Calculated properties

crystal & symmetry & case & functional & result \\
\hline
CrB-type SrGe & - & - & r²SCAN+rVV10, from the Fermi surface & mean plasma frequency 2.56 eV \\
Br1 C1 Y1 & C2/m, monoclinic & - & r²SCAN+D4 & density 4.59 g/cm³; energy above competing phases -6 meV/atom; states at Fermi level 0.25 per eV per atom \\
Ba5 O15 Sn6 & P-3m1, trigonal & - & r²SCAN+rVV10 & volume 16 Å³ per atom \\
Ag2 Be1 Si1 Te4 & I-4, tetragonal & temperature: 300 & Boltzmann equation in PBEsol & mean lattice thermal conductivity at 300 K by the Boltzmann equation in PBEsol 2.18 W/(m K); lattice thermal conductivity in its worst direction at 300 K by the Boltzmann equation in PBEsol 1.91 W/(m K); ratio of the best direction's lattice thermal conductivity to the worst's at 300 K by the Boltzmann equation in PBEsol 1.21; mean width of the phonons, as a share of their frequency, at 300 K by the Boltzmann equation in PBEsol 2.03 %; share of the lattice thermal conductivity that is tunnelling between modes at 300 K by the Boltzmann equation in PBEsol 3.37 % \\